Simulation summary

When CuScO2 (phase not stated) is measured, the optical gap is 3.3 eV. Calculations on CuScO<sub>2</sub> [C2/m] with CAM-B3LYP yield a calculated band gap of 6.80 eV.

With BLYP, we obtain for TiCu<sub>2</sub>Ag<sub>2</sub>S<sub>4</sub> [I-42m] a formation energy of -0.63 eV/atom.

With SevenNet-0 (machine-learned potential), we obtain for YPt2In [Fm-3m] a shear modulus (Hill average) of 11.78 GPa, a Young's modulus (Hill average) of 34.20 GPa, an elastic constant C11 of 121.6 GPa, an elastic constant C12 of 117.9 GPa, an elastic constant C44 of 30.94 GPa and a Poisson's ratio (Hill average) of 0.452.

Calculations on Pb<sub>2</sub>TlKCl<sub>6</sub> [R3] with PET-MAD-S 1.6 (machine-learned potential) yield an elastic constant C44 of 7.96 GPa, a Poisson's ratio (Hill average) of 0.380, a longitudinal speed of sound in a polycrystal of 2.593 km/s, a transverse speed of sound in a polycrystal of 1.142 km/s and an elastic Debye temperature of 119.0 K.

With r²SCAN+rVV10, we obtain for CaMgRb2I6 [No. 6] a volume of 41.0 Å³/atom.

With r2SCAN, we obtain for In3GaP3As [Cm] (+1.2% biaxial strain in the (001) plane) (remark: without LO-TO splitting) a highest zone-center phonon of 341 cm-1.

Measurements on unstrained MnAl (τ, P4/mmm) find an ordered moment of 1.94 μB (for Mn). With r2SCAN, we obtain for τ-manganese aluminum (under uniaxial strain of +1% in the [100] direction, other dimensions fixed) a density of states within about 0.2 eV of the Fermi level of 0.524 states/eV per atom, a mean Fermi velocity of 5.280 10⁵ m/s, a spin polarisation near the Fermi level of -45.24 %, a largest spin moment on one atom of 2.908 μB, an energy relative to the unstrained cell of 1.182 meV/atom and a uniaxial stress, positive in tension of 2.767 GPa.

Calculations on AlLaSeS [Pm] with WC yield a volume of 23.0 Å³/atom.

Calculations on GaRbH<sub>4</sub> [F-43m] with HSE06 yield a volume of 18.6 Å³/atom.

With vdW-DF3-opt2, we obtain for VRh [P2/m] (+2% biaxial strain in the (001) plane, other dimensions held) a density of states within about 0.2 eV of the Fermi level of 0.798 states/eV per atom, an energy relative to the unstrained cell of 17.99 meV/atom and a mean in-plane stress, positive in tension of 10.19 GPa.

Calculations on Ga<sub>2</sub>In<sub>3</sub>AsSb<sub>4</sub> [R3m] (-2.25% [0001] uniaxial strain) with PET-OMAD-S (machine-learned potential) yield a volume of 30.5 Å³/atom.

With PBEsol, we obtain for Ag2SiS2Te [Imm2] an electron effective mass of 0.13 m_e.

Calculations on HfTiGe4 [Amm2] (-1.2% biaxial strain in the (001) plane) with PET-OMat-S (machine-learned potential) yield a volume of 17.1 Å³/atom.

With PBEsol, we obtain for MoBa<sub>3</sub>S<sub>6</sub> [C2/m] a mean distance from the S site to its first shell of neighbours of 2.382 Å.

Calculations on Mo<sub>3</sub>Ta<sub>2</sub>Nb [Amm2] (in the NbW<sub>2</sub>Mo<sub>3</sub> lattice) with r2SCAN yield a density of states within about 0.2 eV of the Fermi level of 0.601 states/eV per atom, a Drude plasma energy (mean over directions) of 7.572 eV and a resistivity times mean free path, ρλ (mean over directions) of 7.184 10⁻¹⁶ Ω m².

Calculations on Sr2YS3 [P-3m1] with PBEsol yield a bulk modulus of 68 GPa.

With r2SCAN, we obtain for SnGaInLa [Pmmm] (remark: doubtful) a mean Fermi velocity of 6.200 10⁵ m/s.

Calculations on Cu<sub>2</sub>WTa [Pm] with LDA yield a calculated band gap of 0.00 eV.

With MS0, we obtain for NaGeO<sub>6</sub>I [P312] a volume of 12.5 Å³/atom.

Calculations on MnLaBaO<sub>4</sub> [I4mm] with optB88-vdW yield a density of states within about 0.2 eV of the Fermi level of 0.168 states/eV per atom, a spin polarisation near the Fermi level of 78.62 % and a largest spin moment on one atom of 3.553 μB.

With WC, we obtain for BiAg<sub>5</sub>F<sub>8</sub> [C2/m] a formation energy of -1.34 eV/atom.

With HISS, we obtain for Ni<sub>5</sub>Mn [Cmmm] (+1.12% shear, axes [100] and [010]) a density of states within about 0.2 eV of the Fermi level of 0.250 states/eV per atom, a spin polarisation near the Fermi level of -10.40 % and a largest spin moment on one atom of 4.309 μB.

With MACE-MPA-0 (machine-learned potential), we obtain for In2Al4N3As3 [P3m1] a volume of 18.3 Å³/atom.

With PBEsol, we obtain for ZnNaRb<sub>2</sub>F<sub>6</sub> [Fm-3m] a shear modulus (Hill average) of 21.26 GPa, a Young's modulus (Hill average) of 54.76 GPa, a Poisson's ratio (Hill average) of 0.288, a longitudinal speed of sound in a polycrystal of 4.155 km/s, a transverse speed of sound in a polycrystal of 2.268 km/s and an elastic Debye temperature of 305.4 K.